Computed values

Formula; Symmetry; System; experimental value; Functional; Result
monoclinic CsKIn2Sb8 (cesium potassium indium antimonide); P2; temperature: 300; -; r²SCAN+rVV10; lattice thermal conductivity along the c axis at room temperature (BTE, r2SCAN) 0.27 W/(m·K)
calcite calcium carbonate; -; temperature: 300; thermal conductivity 0.0551 W/(cm K) (calcite, single crystal, along c, 273.2 K); DFT-r2SCAN; lattice thermal conductivity along the c axis at room temperature (BTE, r2SCAN) 2.94 W/(m·K)
monoclinic SmRh3O6 (samarium rhodium oxide); C2/m; temperature: 300; -; DFT-r2SCAN; "lattice thermal conductivity along the c axis at room temperature (BTE, r2SCAN) 9.26 W/(m·K); lattice thermal conductivity enhancement on isotopic purification at room temperature (r2SCAN) 1.5 %"
hexagonal YTa3O6 (yttrium tantalum oxide); P63/mcm; temperature: 300; -; DFT-r2SCAN; lattice thermal conductivity along the c axis at room temperature (BTE, r2SCAN) 9.87 W/(m·K)
monoclinic LiAl2F7 (lithium aluminum fluoride); C2/c; temperature: 300, grain: 20; -; DFT-r2SCAN; lattice thermal conductivity along the c axis at room temperature (BTE, r2SCAN) 6.08 W/(m·K)
hexagonal Mg2ZnN2 (magnesium zinc nitride); P63/mmc; temperature: 300, grain: 20; -; DFT-r2SCAN; lattice thermal conductivity along the c axis at room temperature (BTE, r2SCAN) 11.31 W/(m·K)
LuPaO4; P4/mmm; temperature: 300; -; DFT-r2SCAN; lattice thermal conductivity along the c axis at room temperature (BTE, r2SCAN) 9.56 W/(m·K)
tetragonal CuAuWTe4 (copper gold tungsten telluride); P-42c; temperature: 300; -; DFT-r2SCAN; lattice thermal conductivity along the c axis at room temperature (BTE, r2SCAN) 2.18 W/(m·K)